SiF₂N(CH₃)₂(ads) on Si-terminated TiSi₂(111), C54 phase by rev-vdW-DF2 => q_ads (Bader) -0.56 e, ΔΦ_ads at an area of 1.36 nm² per adsorbate -0.26 eV, harmonic ν_max of the adsorbate 3034 1/cm
platinum (Fm3̄m, #225), interstitial oxygen atom, most stable site, O next to 4 Pt by r2SCAN (remark: run without spin, though r2SCAN would give the crystal moments) => closest O-Pt contact 2.00 Å, distance from O to the nearest ideal Pt lattice site 1.71 Å